compound, case, method, remark, desorption energy of the gaseous product [eV]
a-SiO2 surface with OH coverage of 4.1 nm⁻², "etch step (*O)SiF3 + H2(g) → *OH + SiHF3(g) (H2 breaking the last Si-O back bond; once the site has reacted with 2 HF), four-coordinate Si site, Si-F = 1.56/1.57/1.57 Å and Si-O = 1.60 Å in the initial state, 1.60 Å bond dissociates, 1.45 nm² periodic cell", HSE06-D3(BJ)//r2SCAN+rVV10 with a CCSD(T) cluster correction, "not checked against measurements; a better way to the gas may need less; one patch of a glass that a learned potential made; one site of one small amorphous model; the surface is metastable, as it has a lower form", 0.42
Si(100)-(2×1) surface with every surface dimer terminated by one F per atom, "etch step (*Si)2(*SiF)Si• + Cl2(g) → (*Si)2(*SiF)SiCl + Cl(g) (the dangling bond taking Cl from Cl2), A = 1.18 nm² per surface cell", r2SCAN+rVV10, not checked against measurements; other bonds change too; the path was followed in a higher electronic state, 1.90